First-principles data

## hexagonal molybdenum ditelluride, point defect Pb_Mo
r2SCAN+rVV10 results
shortest Pb–Te bond length, q = -2: 2.92 angstrom
magnitude of the Pb displacement from its lattice site for defect charge -2: 0.36 angstrom